dimer-reconstructed Si(100)-(2×1) surface with each dimer atom capped by one F, etch step F2(g) → F (on a further Si and a further Si) + F (on its neighbour Si), with the surface's Si-Si parted (the first reaction of F2 near the Si-Si dimer bond of (*Si)2(*SiF)SiF), 1.18 nm² cell by HSE06-D3(BJ)//r2SCAN+rVV10 (remark: not checked against measurements) => E_ads of the reactant prior to reaction (more negative = stronger binding) 0.02 eV, ΔE_rxn (separated reactants → product) -6.43 eV
clean Si(001)-2×1, with its top three layers of Ge, reaction SiHCl3(g) → SiHCl2* + Cl* (dissociative adsorption; the two halves go to the two atoms of one dimer) at whichever two nearby dimer atoms give the lowest path (bare Ge and bare Ge), 2.36 nm² cell by HSE06-D3(BJ)//r2SCAN+rVV10 (remark: not checked against measurements) => adsorption energy before reaction, E(adsorbed) − E(separated) -0.56 eV, reaction energy ΔE, separated reactants → product -1.86 eV